DFT results

At the r²SCAN + SOC level, KLi$_{3}$TiO$_{4}$ (space group #2) shows a r²SCAN energy gap with spin-orbit interaction of 5.29 eV. At the r²SCAN + SOC level, TlInO2 (space group R-3m) shows a r²SCAN energy gap with spin-orbit interaction of 0.87 eV. According to r²SCAN + SOC, Ag$_{2}$Ga$_{2}$SeS$_{3}$ (space group #5) has a r²SCAN energy gap with spin-orbit interaction of 1.38 eV. At the r²SCAN + SOC level, K3Sn(HF2)F6 (space group C2/c) shows a r²SCAN energy gap with spin-orbit interaction of 6.34 eV. At the r²SCAN + SOC level, CdAl$_{4}$As$_{4}$Se (space group #160) shows a r²SCAN energy gap with spin-orbit interaction of 1.84 eV. At the r²SCAN + SOC level, Ba$_{2}$YAlSe$_{5}$ (space group #2) shows a r²SCAN energy gap with spin-orbit interaction of 2.02 eV. At the r²SCAN + SOC level, CuP$_{4}$Se$_{3}$I (space group #64) shows a r²SCAN energy gap with spin-orbit interaction of 1.11 eV. At the r²SCAN + SOC level, C$_{3}$H$_{6}$N$_{4}$O$_{3}$ (space group #15) shows a r²SCAN energy gap with spin-orbit interaction of 4.81 eV.